DFT results

Nb2O4BrF (Cm) by r²SCAN+D4 => computed E_gap 2.07 eV
MgAl2SiAs4 (I-4) by GW (G0W0 from r²SCAN) => computed E_gap 2.17 eV